Computed values

When an aluminum-on-molybdenum substitution in a sheet of molybdenum ditelluride (Al doping level: 11.1%) is calculated with r²SCAN, the work function is 4.90 eV.

We ran r2SCAN+SOC on SnGeS2Se2 (Cm, no. 8) and found that its calculated band gap is 0.65 eV.

When Ga4As3Sb (Cm, no. 8) is calculated with HSE06, the calculated widest gap near the Fermi level is 0.272 eV and the calculated gap between filled and empty levels is 0.272 eV. As measured, GaAs0.75Sb0.25 (alloy, F-43m) has a band gap of 1.08 eV (film, 300 K, photoemission).

When Ag5In2Sn (Pmmm, no. 47) is calculated with SOGGA11 (remark: doubtful: the k-mesh, or the interpolation on it, may be too coarse), the density of states within about 0.4 eV of the Fermi level is 0.330 states/eV per atom.

When BaCaGeS4 (P21/m) is calculated with LAK, the calculated widest gap near the Fermi level is 3.147 eV and the calculated gap between filled and empty levels is 3.147 eV.

When Ti5Mo3(110) surface (P4/mmm, no. 123) (9.0-Å-thick slab) is calculated with PET-OMAD-S (machine-learned potential), the surface energy is 2.06 J/m².

We ran TASK on a neutral Li-on-Mg antisite in Li2MgZnN2 (R3m) (24-atom cell) and found that its calculated widest gap near the Fermi level is 2.788 eV and its calculated gap between filled and empty levels is 0.000 eV.

We ran PBEsol on K2NaCuF6 (Fm-3m, no. 225) (remark: not the ground state) and found that its energy of formation is -2.29 eV per atom.

When Fr2Zn2Te3(010) surface (C2/m, no. 12) (11.2-Å-thick slab) is calculated with r2SCAN+D3(BJ) (remark: doubtful: the cell's symmetry or starting geometry may have kept it from a lower structure), the surface energy is 0.24 J/m².

We ran HSEsol on Rh7Pt (Fm-3m, no. 225) and found that its density of states within about 0.4 eV of the Fermi level is 0.903 states/eV per atom.

When Zn3PbSe4 (Pm-3m, no. 221) is calculated with LDA, the energy of formation is -0.33 eV per atom.

When Hf4Cu4Sn2Si2AsP3 (Fmm2, no. 42) is calculated with HSE06 (remark: doubtful: it includes the strain energy of another functional's geometry), the energy of mixing from Hf2Cu2SnSiAs2 and Hf2Cu2SnSiP2 in the P-4m2 structure is 3.169 meV/atom.

We ran PBEsol on Fe4Co3(10-11) surface (R-3m, no. 166) (10.1-Å-thick slab) and found that its density of states within about 0.2 eV of the Fermi level is 0.714 states/eV per atom, its spin polarisation near the Fermi level is -58.28 % and its largest spin moment on one atom is 2.936 μB.

We ran PBEsol on Ga5P4Sb (Cm) and found that its shear modulus (Hill average) is 47.23 GPa, its Young's modulus (Hill average) is 117.4 GPa, its Poisson's ratio (Hill average) is 0.243, its Vickers hardness (empirical estimate) is 7.132 GPa and its longitudinal speed of sound in a polycrystal is 5.511 km/s.

We ran PBEsol on La2Cu2O5(100) surface (C2/m, no. 12) (18.3-Å-thick slab) and found that its surface energy is 0.56 J/m².

We ran HISS on WCrB(100) surface (Immm, no. 71) (7.6-Å-thick slab) and found that its calculated band gap is 0.00 eV.